| Compound | Space group | Case | Functional | Remark | Result |
|---|---|---|---|---|---|
| fluorinated wurtzite ZnO(10-10) with 11.9 F per nm² | - | surface O atom (bonded to Mo of the adsorbate; 1.0 Å above the adsorbate-free surface's top heavy atom) beside reacted MoF6 (split into F5MoO (with O from the slab, on Zn) and F (on Zn)), adsorbate coverage of 0.75 per nm² | r2SCAN on r2SCAN+rVV10 geometries | the surface is metastable, as it has a lower form; other products may be lower | ground-state Bader charge of O -0.68 e |
| (-111) facet of monoclinic HfO2 hydroxylated to 2.3 terminal and 2.3 bridging OH sites per nm² | - | band of the Hf-O stretch of OH bonded to two Hf (the lower in wavenumber of 2 such; one mode per cell) at the reacting site after the step O-H* + HfBr4 → O-HfBr3* + HBr, 1.3 nm² surface cell | GGA-PBEsol | the product may have lower forms | ⟨d⟩ of the stretching bonds 2.141 Å |
| gas-phase conversion of RhCl2I to RhClI2 via protonolysis by HI with release of HCl | - | - | PW6B95-D3(BJ)//ωB97X-D3(BJ) | the same calculation in ωB97M-V missed its lab check on transition metals' reaction enthalpies; a ground state's spin is unsure | ΔH_rxn at 298 K -43.1 kJ mol⁻¹ |
| ditungsten carbide (W2C) | #162 | Ge_i migration | PBEsol on r2SCAN geometries | not checked against measurements | migration energy in the (001) plane 0.94 eV; migration barrier in all three dimensions 2.54 eV; formation energy of the highest transition state for Ge migration, referenced to bulk Ge 5.92 eV |
| amorphous In-Ga-Zn oxide (In:Ga:Zn = 4:1:1) | - | O atom (bonded to 3 In and 1 Zn; 2.71 Å from the defect) at an O vacancy (charge 0; the missing O was bonded to 3 In and 2 Zn; nearest metals In at 1.5 Å, In at 2.3 Å, In at 2.4 Å, Zn at 2.4 Å and Zn at 2.5 Å) | LAK on r2SCAN geometries | such values missed their lab check; a learned potential made the glass | nuclear quadrupole coupling constant C_Q of ¹⁷O -1.91 MHz |
| amorphous InGaZnO4 of low density (5.24 g/cm³) | - | O atom (neighbours Ga at 1.88 Å (which has 4 O), Zn at 1.95 Å (4 O), In at 2.13 Å (6 O), Zn at 2.16 Å (4 O)), defect-free, quenched sample 7, 1 eV broadening, energy scale calibrated to ZnO's measured peak | LAK with a full core hole on r2SCAN geometries | such values missed their lab check; a learned potential made the glass | rising-edge energy at 0.25 Mb in the O K-edge absorption spectrum 532.11 eV; absorption-weighted mean photon energy ⟨E⟩ at the O K edge from 528 to 548 eV 538.62 eV; oxygen K-edge absorption peak energy (1st of 2 peaks) 538.3 eV; O K-edge XAS peak position (peak 2 of 2) 546.6 eV |
| titanium disilicide (TiSi2) | #70 | Be at the Si position (BeSi), element-rich limits at μ_i = μ_i(pure element) or where a vacancy formation energy reaches zero, other compounds neglected | r2SCAN meta-GGA | not checked against measurements | defect formation energy of dissolved Be, Ti-rich chemical potentials, bulk Be reference 0.31 eV; defect formation energy of dissolved Be, Si-rich chemical potentials, bulk Be reference 1.10 eV |
| gallium zinc oxide (amorphous, 2 Ga per 1 Zn) | - | O atom (bonded to 1 Ga and 2 Zn; 3.05 Å from the defect) at an O vacancy (charge 0; the missing O was bonded to 2 Ga and 1 Zn; nearest metals Ga at 1.5 Å, Ga at 1.6 Å, Zn at 3.3 Å, Ga at 3.3 Å and Ga at 3.5 Å) | r2SCAN meta-GGA | not checked against measurements; a learned potential made the glass; with the core hole its sign may differ | O 1s binding energy shift in the initial-state approximation, relative to the O mean in the pristine film -0.85 eV; initial-state O 1s core-level binding energy shift relative to the same atom in the defect-free structure 0.12 eV |
| a-InGaZnO (In:Ga:Zn = 2:1:2) | - | Zn atom (bonded to 4 O at 1.89 to 1.99 Å), undefected host, quenched structure no. 7 | r2SCAN with semicore states | such values missed their lab check; a learned potential made the glass | C_Q(⁶⁷Zn) -16.4 MHz |
| GaN (wurtzite), Mg content 12.5% and Ge content 12.5% of cation sites | - | σ = 0, Ga36Mg6Ge6N48 SQS (one configuration), homogeneous P reversal, wurtzite → h-BN-like → inverted wurtzite | GGA-PBEsol | not checked against measurements | ferroelectric switching energy barrier 391.0 meV per formula unit; energy difference between the reversed and initial states at fixed dopant positions -0.1 meV per formula unit; spontaneous polarization P_s (half the switched charge along c) 132.1 μC/cm2 |
| a-La2O3/a-HfO2 interface with a nearby oxygen vacancy | - | 0.4 Å deep in the a-HfO2 layer measured from interface 2, bonded to 3 Hf and 1 La | r2SCAN meta-GGA | one site in one model; shallow levels aren't counted; a lower structure may be missing | thermodynamically stable charge state with E_F at the valence band maximum of amorphous La2O3 2 e; equilibrium charge state at E_F = E_C in a-La2O3 -2 e |
| solid Hf(iPr-amd)2Cl2 | - | molecular crystal, space group P21/c, 8 formula units per primitive cell, hypothetical packing copied from the Zr analogue | rev-vdW-DF2 | - | mean distance between bonded hafnium and chlorine atoms 2.427 Å; mean distance between bonded hafnium and nitrogen atoms 2.195 Å; min. intermol. Cl-H dist. 2.58 Å; shortest intermolecular H···H distance 1.96 Å; min. intermol. C-H dist. 2.62 Å |
| GeS2 glass | - | one CO2 molecule | r2SCAN on r2SCAN+rVV10 geometries | not checked against measurements; a learned potential made the glass; in some cells a structure isn't fully relaxed, or the barrier is only a lower bound for its path | activation energy for diffusion, from the most stable site to the top of the easiest path through the glass (median of 5 cells) 0.76 eV |
| rutile germanium dioxide | #136 | Al-F pair (AlGe–FO), charge 0, atom: O with 2 Ge at 1.86 to 1.87 Å and 1 Al at 1.87 Å, 1.9 Å from the defect | r2SCAN meta-GGA | - | ground-state Bader charge of O -1.39 e; change in O Bader charge relative to the perfect crystal -0.10 e |
| TiN(001)/a-SiO2/TiN(001) stack with 1.7 extra O atoms per nm² | - | Ti atom (bonded to 5 N at 2.01 to 2.16 Å and 1 F at 2.21 Å; bonded to the added F; in the electrode's outer plane) at F on O's site (2.0 Å into the amorphous SiO2 from the electrode's outer plane) in a stack | r2SCAN ΔSCF | atoms' shifts narrowly missed their lab check; one small model of the interface | Ti 2p3/2 core-electron binding energy (CEBE) from the Fermi level, with one-line calibration to experiment 455.38 eV; ΔE_B(Ti 2p) relative to the electrode-interior average without the defect 0.29 eV |
| the reaction CH3CH2I* → CH2CH2I* + H* on Rh(111) precovered with 3.0 CH2CHCH2 per nm² | - | 1.01 nm² cell | harmonic transition-state theory on r2SCAN+rVV10//rev-vdW-DF2 | the same calculation in rev-vdW-DF2 missed its lab check on clean surfaces' barriers; any barrier to entering the layer is left out; the slab's lower magnetic state isn't used | common logarithm of the reaction probability per surface collision from the gas phase at 300 °C, layer blocking not included -1.4 |